crystal	functional	remark	n-type Schottky barrier [eV]	p-type Schottky barrier [eV]
Fd-3m TiW(100) [bcc (100)] on I4/mmm Ba₂HfS₄(001)	r2SCAN+rVV10 with HSE06 band edges	this method failed a lab check: a barrier's change between two metals on one substrate	-0.82	2.44